Computed values

When a Ga atom (bonded to 5 O; 3.20 Å from the defect) at an O vacancy (charge 0; the missing O was bonded to 3 In and 1 Ga; nearest metals Ga at 1.6 Å, In at 1.8 Å, In at 2.6 Å, In at 2.7 Å and Ga at 3.2 Å) in a-InGaZnO (In:Ga:Zn = 1:4:1) is calculated with r²SCAN (remark: not checked against measurements; a learned potential made the glass; with the core hole its sign may differ), the initial-state Ga 1s core-level shift (CLS) from the mean Ga binding energy in the defect-free film is 0.46 eV and the initial-state ΔBE(Ga 1s) vs. the same atom without the defect is 0.12 eV.
When the gas-phase reaction Mg(NEtMe)2 + H2O → Mg(NEtMe)(OH) + HNEtMe is calculated with PBE0-D3(BJ) (remark: not checked against measurements), the reaction entropy change at 298 K, 1 bar is 48 J/(mol K).
We ran rev-vdW-DF2 on the transition state for N diffusion into Cu(110) (1.8 N atoms/nm², between its most stable site up to 2.15 Å deep and that 2.15 to 4.3 Å deep) (remark: a whole plane shifted sideways, so it may depend on the slab's size) and found that its maximum displacement of the host atoms is 0.82 Å and its lattice distortion energy of the host is 1.24 eV.
We ran rev-vdW-DF2 on the band of the O-H stretch of OH bonded to two Al (the lower in wavenumber of 2 such; one mode per cell) at the reacting site before the step Ru(chd)(CO)3 → Ru(chd)(CO)2* + CO (chd = 1,3-cyclohexadiene) on (0001)-oriented α-Al₂O₃ with a hydroxylated surface (15.3 bridging OH sites/nm²) (1.4 nm² cell) and found that its bond length averaged over the stretching bonds is 0.972 Å.
When a Lu dopant on a Hf site neighboring a S dopant on an O site (Lu_Hf–S_O) in monoclinic hafnium oxide [P2₁/c, no. 14] (charge 0, spin 1/2, on the O site with 3 Hf at a mean 2.08 Å, about C1 symmetry, nucleus: Lu with 6 O at 2.14 to 2.31 Å and 1 S at 2.89 Å, part of the defect, 2.89 Å from the atom with the most spin) is calculated with HSE06 (remark: this charge is never the stable one; the isotropic part lacks core polarization), the ¹⁷⁵Lu isotropic hyperfine coupling constant A_iso is 18.2 MHz and the anisotropic ¹⁷⁵Lu hyperfine constant b (A∥ = a + 2b) is 8.66 MHz.
When the intermediate state in Al-As bond cleavage by HBr(aq) in AlAs modeled as the cluster Al(OH)₂(H₂O)-AsH₂ (3 further explicit waters, etchant at 1 mol/L, its parts already together, direct path with no adduct; at this point: with the bond whole and no new group other than water on the metal) is calculated with B3LYP-D4/C-PCM, the Al–As(leaving group) distance is 2.934 Å.
When the formation of CH₄* and Al* from Al(CH₃)* and H* on the Al-terminated NiAl (100) facet is calculated with RPBE//rev-vdW-DF2 (remark: this method puts whole depositions too far uphill), the energy of reaction with all species adsorbed separately is 0.41 eV.
When N_O near the a-Al₂O₃/a-InGaZn₄O₇ interface (0.3 Å into the amorphous Al2O3 from interface 1, at a site bonded to 1 Al + 1 Ga + 2 Zn) is calculated with r²SCAN (remark: one site in one model; the glass itself may hold the carrier; not converged with the cell's size; the same calculation in HSE06 missed its lab check), the (+1/-1) charge transition level above the VBM of amorphous InGaZn₄O₇ is 0.34 eV.